{"formula": "non-crystalline InGaZnO₄", "case": "O atom (bonded to 1 In, 1 Ga and 2 Zn; 3.04 Å from the defect) at interstitial H (charge -1; as H on metal; nearest metals Zn at 1.6 Å, Zn at 1.7 Å, In at 3.2 Å, In at 3.2 Å and Ga at 3.3 Å)", "xc": "r²SCAN", "remark": "not checked against measurements; a learned potential made the glass; usually not the lowest form at this charge; without the cell's charged background, about 0.2 eV higher per unit of positive charge; with the core hole its sign may differ", "initial-state O 1s binding energy relative to the average for oxygen in the defect-free film [eV]": -0.78, "O 1s binding energy shift without final-state effects, relative to the same atom in the absence of the defect [eV]": 0.00}